When Hf2SnS4Se2 (space group P-3m1) is calculated with MACE-MPA-0+D3(BJ) (machine-learned potential) (remark: without LO-TO splitting), the highest Γ-point phonon frequency is 321 cm⁻¹.
We ran PBEsol on LaV2Si2C (space group P4/mmm) (remark: without LO-TO splitting) and found that its highest Γ-point phonon frequency is 623 cm⁻¹.
We ran MACE-MPA-0+D3(BJ) (machine-learned potential) on NaTaOCl4 (space group C2) (-2.4% biaxial strain parallel to (100)) (remark: without LO-TO splitting) and found that its highest Γ-point phonon frequency is 642 cm⁻¹.
We ran HSE06+D3 on PH4Br (phosphonium bromide) (space group P4/nmm) (+3% [100]/[001] shear strain) (remark: without LO-TO splitting) and found that its highest Γ-point phonon frequency is 2501 cm⁻¹.
We ran PBEsol on Nb6C3N (space group R3) (remark: without LO-TO splitting) and found that its highest Γ-point phonon frequency is 664 cm⁻¹.
When ScZr4Ga (space group Cmmm) is calculated with r²SCAN (remark: without LO-TO splitting), the highest Γ-point phonon frequency is 223 cm⁻¹.
When SrCr2C2 (space group I4/mmm) (+1% biaxial strain parallel to (001)) is calculated with PET-OMat-S (machine-learned potential) (remark: without LO-TO splitting), the highest Γ-point phonon frequency is 587 cm⁻¹.
We ran HSE06 on Rb2HfCl2I4 (space group C2/m) (-1% uniaxial strain along [100]) (remark: without LO-TO splitting) and found that its highest Γ-point phonon frequency is 288 cm⁻¹.
When BaZnSbH (space group P3m1) is calculated with MACE-MPA-0+D3(BJ) (machine-learned potential) (remark: without LO-TO splitting), the highest Γ-point phonon frequency is 1112 cm⁻¹.
We ran r²SCAN on NaCdGaTe3 (space group Cm) (remark: without LO-TO splitting) and found that its highest Γ-point phonon frequency is 219 cm⁻¹.
When Cd3HgSTe3 (space group Pm) (at 6 GPa) is calculated with PBEsol (remark: without LO-TO splitting), the highest Γ-point phonon frequency is 293 cm⁻¹.
When Pb3Zn2Se5 (space group R3m) is calculated with r2SCAN+rVV10 (remark: without LO-TO splitting), the highest Γ-point phonon frequency is 241 cm⁻¹.
We ran MACE-MPA-0 (machine-learned potential) on V5RhSi2 (space group P-4m2) (remark: without LO-TO splitting) and found that its highest Γ-point phonon frequency is 351 cm⁻¹.
When MgNa2SnTe4 (space group I-4) is calculated with PBEsol (remark: without LO-TO splitting), the highest Γ-point phonon frequency is 269 cm⁻¹.
When TaIrCo4 (space group F-43m) is calculated with HSE06 (remark: doubtful: the run may have ended in a false, metastable or unconverged electronic or spin state; without LO-TO splitting), the highest Γ-point phonon frequency is 325 cm⁻¹.
When La6As2SbBi3 (space group C2/m) (at 6 GPa) is calculated with r²SCAN (remark: without LO-TO splitting), the highest Γ-point phonon frequency is 167 cm⁻¹.
When TaIrNi (space group P6_3/mmc) is calculated with HSE06 (remark: without LO-TO splitting), the highest Γ-point phonon frequency is 242 cm⁻¹.
We ran r²SCAN on NaScW2O8 (space group I-4) (remark: without LO-TO splitting) and found that its highest Γ-point phonon frequency is 917 cm⁻¹.
When InAl3AsSb3 (space group Cm) (at 1 GPa) is calculated with PET-OMat-S (machine-learned potential) (remark: without LO-TO splitting), the highest Γ-point phonon frequency is 343 cm⁻¹.
We ran PET-OMat-S (machine-learned potential) on Zr2WRh (space group P4/mmm) (remark: without LO-TO splitting) and found that its highest Γ-point phonon frequency is 237 cm⁻¹.
When Ti2Ag (space group I4/mmm) (-1% [001] uniaxial strain) is calculated with r²SCAN (remark: without LO-TO splitting), the highest Γ-point phonon frequency is 298 cm⁻¹.
When YCdNS (space group R-3m) is calculated with rVV10 (remark: without LO-TO splitting), the highest Γ-point phonon frequency is 319 cm⁻¹.
When TiPtCu4 (space group F-43m) (+3% [110]/[001] shear strain) is calculated with PET-OMat-S (machine-learned potential) (remark: without LO-TO splitting), the highest Γ-point phonon frequency is 377 cm⁻¹.
When Ir3Mg (space group Cmmm) is calculated with HSE06 (remark: without LO-TO splitting), the highest Γ-point phonon frequency is 328 cm⁻¹.
When AgBiSTe (space group R3m) is calculated with LDA (remark: without LO-TO splitting), the highest Γ-point phonon frequency is 182 cm⁻¹.
When CuGeBi (space group P3m1) is calculated with PBEsol (remark: without LO-TO splitting), the highest Γ-point phonon frequency is 217 cm⁻¹.
We ran HSE06 on Ca2IrPt3 (space group R-3m) (remark: without LO-TO splitting) and found that its highest Γ-point phonon frequency is 222 cm⁻¹.
When InSnSb2 (space group Cmmm) (on the lattice of AuSnSb2) is calculated with r²SCAN (remark: without LO-TO splitting), the highest Γ-point phonon frequency is 153 cm⁻¹.
When MgBiO3 (space group R-3) (+2% biaxial strain parallel to (10-10)) is calculated with PBEsol (remark: without LO-TO splitting), the highest Γ-point phonon frequency is 518 cm⁻¹.
When MgTe (magnesium telluride) (space group R-3m) is calculated with rev-vdW-DF2 (remark: without LO-TO splitting), the highest Γ-point phonon frequency is 250 cm⁻¹.
When LiYTe2 (space group P3m1) is calculated with PET-MAD-S 1.6 (machine-learned potential) (remark: without LO-TO splitting), the highest Γ-point phonon frequency is 320 cm⁻¹.
We ran PBEsol on CaLaLiS3 (space group C2/m) (in the CaYLiS3 lattice) (remark: without LO-TO splitting) and found that its highest Γ-point phonon frequency is 414 cm⁻¹.